1. CrBaCl4 (I4/mcm, #140), double counting: following, kelvin: 600: PBEsol+DMFT at 600 K DMFT magnetic-ion character of the band-edge states (lesser of the two edge values, 0 if there is no gap or a broad band defines it) 77 %, mean long-time local moment on chromium in dynamical mean-field theory 4.0 μB
2. Mn2GeO4 (manganese(II) orthogermanate) (Pnma, #62), double counting: following, kelvin: 600: PBEsol+DMFT at 600 K DMFT magnetic-ion character of the band-edge states (lesser of the two edge values, 0 if there is no gap or a broad band defines it) 0.0 %
3. Sn2Co2Th (P4/nmm, #129): PBEsol+DMFT at 600 K with a fixed double counting DMFT magnetic-ion character of the band-edge states (lesser of the two edge values, 0 if there is no gap or a broad band defines it) 0.0 %
4. Ni9Fe3Li2Si4P3 (P-6, #174), double counting: fixed, kelvin: 600: PBEsol+DMFT at 600 K with a fixed double counting DMFT magnetic-ion character of the band-edge states (lesser of the two edge values, 0 if there is no gap or a broad band defines it) 0.0 %
5. Ni23Mg6 (Fm-3m, #225), double counting: fixed, kelvin: 600: PBEsol+DMFT at 600 K with a fixed double counting DMFT magnetic-ion character of the band-edge states (lesser of the two edge values, 0 if there is no gap or a broad band defines it) 0.0 %
6. CoTi3S6 (R-3), double counting: fixed, kelvin: 600: PBEsol+DMFT at 600 K with a fixed double counting DMFT magnetic-ion character of the band-edge states (lesser of the two edge values, 0 if there is no gap or a broad band defines it) 0.0 %
7. Mn2Cd3O5 (C2/m, #12): PBEsol+DMFT at 600 K DMFT magnetic-ion character of the band-edge states (lesser of the two edge values, 0 if there is no gap or a broad band defines it) 0.0 %, mean long-time local moment on manganese in dynamical mean-field theory 4.9 μB
8. Co3OF4 (Cmcm, #63), double counting: following, kelvin: 600: PBEsol+DMFT at 600 K DMFT magnetic-ion character of the band-edge states (lesser of the two edge values, 0 if there is no gap or a broad band defines it) 0.0 %, mean long-time local moment on cobalt in dynamical mean-field theory 2.9 μB